{"compound": "gaseous NbO", "system": "name: niobium monoxide", "method": "B2GP-PLYP-D3(BJ)//ωB97X-D3(BJ)", "remark": "not checked against measurements; spin-contaminated", "vertical electron affinity [eV]": 0.99, "adiabatic electron affinity [eV]": 1.02, "anion vertical detachment energy [eV]": 1.02}
{"compound": "gaseous MoCp(CO)3", "system": "name: tricarbonyl(cyclopentadienyl)molybdenum", "method": "B2GP-PLYP-D3(BJ)//ωB97X-D3(BJ)", "remark": "not checked against measurements", "vertical electron affinity [eV]": 2.34, "adiabatic electron affinity [eV]": 2.71, "anion vertical detachment energy [eV]": 3.03}
{"compound": "gaseous LuI3", "system": "name: lutetium triiodide", "method": "CCSD(T)//ωB97X-D3(BJ)", "remark": "not checked against measurements; probably a little low, as the bonds to iodine come out too short", "vertical electron affinity [eV]": 1.49, "anion vertical detachment energy [eV]": 1.75}
{"compound": "gaseous SnMeI", "system": "name: iodo(methyl)tin", "method": "PBE0-D3(BJ)//ωB97X-D3(BJ)", "remark": "not checked against measurements; probably a little low, as the bonds to iodine come out too short", "vertical electron affinity [eV]": 1.20, "anion vertical detachment energy [eV]": 1.41}
{"compound": "gaseous MoSCl", "system": "name: chlorosulfidomolybdenum", "method": "CCSD(T)//ωB97X-D3(BJ)", "remark": "not checked against measurements", "vertical electron affinity [eV]": 1.67, "adiabatic electron affinity [eV]": 1.92, "anion vertical detachment energy [eV]": 2.08}
{"compound": "gaseous IrI(CO)2", "system": "name: dicarbonyliodoiridium", "method": "B2GP-PLYP-D3(BJ)//ωB97X-D3(BJ)", "remark": "not checked against measurements; probably a little low, as the bonds to iodine come out too short", "vertical electron affinity [eV]": 1.85, "anion vertical detachment energy [eV]": 2.73}
{"compound": "gaseous Cu(hfac)", "system": "name: (hexafluoroacetylacetonato)copper", "method": "r2SCAN-D4//ωB97X-D3(BJ)", "remark": "not checked against measurements", "vertical electron affinity [eV]": 1.26, "adiabatic electron affinity [eV]": 1.73, "anion vertical detachment energy [eV]": 1.88}
{"compound": "gaseous FeOF", "system": "name: fluorooxoiron", "method": "ωB97M-V//ωB97X-D3(BJ)", "remark": "not checked against measurements; a ground state's spin is unsure", "vertical electron affinity [eV]": 2.47, "adiabatic electron affinity [eV]": 2.54}
{"compound": "gaseous GaOI", "system": "name: iodooxogallium", "method": "PBE0-D3(BJ)//ωB97X-D3(BJ)", "remark": "not checked against measurements; probably a little low, as the bonds to iodine come out too short", "vertical electron affinity [eV]": 0.92, "anion vertical detachment energy [eV]": 2.90}
{"compound": "gaseous Ta(SH)4", "system": "name: tetrakis(sulfanyl)tantalum", "method": "B2GP-PLYP-D3(BJ)//ωB97X-D3(BJ)", "remark": "not checked against measurements; spin-contaminated", "vertical electron affinity [eV]": 1.15}
{"compound": "gaseous SrI2", "system": "name: strontium diiodide", "method": "r2SCAN-D4//ωB97X-D3(BJ)", "remark": "not checked against measurements; probably a little low, as the bonds to iodine come out too short", "vertical electron affinity [eV]": 1.08, "anion vertical detachment energy [eV]": 1.35}
{"compound": "gaseous MoCl3I", "system": "name: trichloroiodomolybdenum", "method": "CCSD(T)//ωB97X-D3(BJ)", "remark": "not checked against measurements; probably a little low, as the bonds to iodine come out too short", "vertical electron affinity [eV]": 2.07, "anion vertical detachment energy [eV]": 3.42}
{"compound": "gaseous OsMe2", "system": "name: dimethylosmium", "method": "B2GP-PLYP-D3(BJ)//ωB97X-D3(BJ)", "remark": "not checked against measurements; spin-contaminated", "vertical electron affinity [eV]": 0.70}
{"compound": "gaseous PtMe", "system": "name: methylplatinum", "method": "CCSD(T)//ωB97X-D3(BJ)", "remark": "not checked against measurements; includes a large, rough spin-orbit shift", "vertical electron affinity [eV]": 1.62, "adiabatic electron affinity [eV]": 1.66, "anion vertical detachment energy [eV]": 1.65}
{"compound": "gaseous CaI", "system": "name: calcium monoiodide", "method": "r2SCAN-D4//ωB97X-D3(BJ)", "remark": "not checked against measurements; probably a little low, as the bonds to iodine come out too short", "vertical electron affinity [eV]": 1.04, "anion vertical detachment energy [eV]": 1.12}
{"compound": "gaseous Hhfac", "system": "name: hexafluoroacetylacetone (enol)", "method": "B2GP-PLYP-D3(BJ)//ωB97X-D3(BJ)", "remark": "not checked against measurements", "vertical electron affinity [eV]": 1.00, "anion vertical detachment energy [eV]": 1.94}
{"compound": "gaseous TiF(NH2)", "system": "name: amidofluorotitanium", "method": "CCSD(T)//ωB97X-D3(BJ)", "remark": "not checked against measurements; spin-contaminated", "vertical electron affinity [eV]": 0.74, "adiabatic electron affinity [eV]": 0.79, "anion vertical detachment energy [eV]": 0.81}
{"compound": "gaseous FeCl(CO)", "system": "name: carbonylchloroiron", "method": "ωB97M-V//ωB97X-D3(BJ)", "remark": "not checked against measurements; spin-contaminated", "vertical electron affinity [eV]": 1.23, "adiabatic electron affinity [eV]": 1.42, "anion vertical detachment energy [eV]": 1.65}
{"compound": "gaseous YI", "system": "name: yttrium monoiodide", "method": "r2SCAN-D4//ωB97X-D3(BJ)", "remark": "not checked against measurements; probably a little low, as the bonds to iodine come out too short", "vertical electron affinity [eV]": 1.07, "anion vertical detachment energy [eV]": 1.27}
{"compound": "gaseous ReI3", "system": "name: rhenium triiodide", "method": "CCSD(T)//ωB97X-D3(BJ)", "remark": "not checked against measurements; probably a little low, as the bonds to iodine come out too short", "vertical electron affinity [eV]": 2.41, "anion vertical detachment energy [eV]": 3.14}
{"compound": "gaseous Ni(EtCp)", "system": "name: (ethylcyclopentadienyl)nickel", "method": "r2SCAN-D4//ωB97X-D3(BJ)", "remark": "not checked against measurements", "vertical electron affinity [eV]": 0.89}
{"compound": "gaseous CuClBr", "system": "name: bromochlorocopper", "method": "r2SCAN-D4//ωB97X-D3(BJ)", "remark": "not checked against measurements; the double hybrid and the other functionals disagree", "vertical electron affinity [eV]": 3.72, "adiabatic electron affinity [eV]": 3.72, "anion vertical detachment energy [eV]": 3.85}
{"compound": "gaseous Cu(OAc)", "system": "name: (acetato)copper", "method": "ωB97M-V//ωB97X-D3(BJ)", "remark": "not checked against measurements", "vertical electron affinity [eV]": 0.74, "adiabatic electron affinity (the anion is rearranged) [eV]": 1.02, "anion vertical detachment energy (the anion is rearranged) [eV]": 1.86}
{"compound": "gaseous Rh(chd)", "system": "name: (1,3-cyclohexadiene)rhodium", "method": "B2GP-PLYP-D3(BJ)//ωB97X-D3(BJ)", "remark": "not checked against measurements; spin-contaminated", "vertical electron affinity [eV]": 0.28, "adiabatic electron affinity [eV]": 0.34, "anion vertical detachment energy [eV]": 0.36}
{"compound": "gaseous AlF2Br", "system": "name: bromodifluoroaluminium", "method": "B2GP-PLYP-D3(BJ)//ωB97X-D3(BJ)", "remark": "not checked against measurements", "vertical electron affinity [eV]": 0.18, "adiabatic electron affinity [eV]": 1.15, "anion vertical detachment energy [eV]": 2.39}
{"compound": "gaseous PtI", "system": "name: platinum monoiodide", "method": "ωB97M-V//ωB97X-D3(BJ)", "remark": "not checked against measurements; includes a large, rough spin-orbit shift; probably a little low, as the bonds to iodine come out too short", "vertical electron affinity [eV]": 2.07, "anion vertical detachment energy [eV]": 2.09}
{"compound": "gaseous W(PF3)", "system": "name: (trifluorophosphine)tungsten", "method": "B2GP-PLYP-D3(BJ)//ωB97X-D3(BJ)", "remark": "not checked against measurements; a ground state's spin is unsure; spin-contaminated", "vertical electron affinity [eV]": 1.16, "adiabatic electron affinity [eV]": 1.72}
{"compound": "gaseous ScI", "system": "name: scandium monoiodide", "method": "B2GP-PLYP-D3(BJ)//ωB97X-D3(BJ)", "remark": "not checked against measurements; a ground state's spin is unsure; probably a little low, as the bonds to iodine come out too short", "vertical electron affinity [eV]": 1.17}
{"compound": "gaseous MoCl5(NHMe2)", "system": "name: pentachloro(dimethylamine)molybdenum", "method": "ωB97M-V//ωB97X-D3(BJ)", "remark": "not checked against measurements", "vertical electron affinity [eV]": 3.70}
{"compound": "gaseous GaClI2", "system": "name: chlorodiiodogallium", "method": "PBE0-D3(BJ)//ωB97X-D3(BJ)", "remark": "not checked against measurements; probably a little low, as the bonds to iodine come out too short", "vertical electron affinity [eV]": 0.88, "anion vertical detachment energy [eV]": 3.04}
{"compound": "gaseous WF2Cl2", "system": "name: dichlorodifluorotungsten", "method": "B2GP-PLYP-D3(BJ)//ωB97X-D3(BJ)", "remark": "not checked against measurements; spin-contaminated", "vertical electron affinity [eV]": 1.07}
{"compound": "gaseous TaOI2", "system": "name: diiodooxotantalum", "method": "CCSD(T)//ωB97X-D3(BJ)", "remark": "not checked against measurements; probably a little low, as the bonds to iodine come out too short", "vertical electron affinity [eV]": 1.90}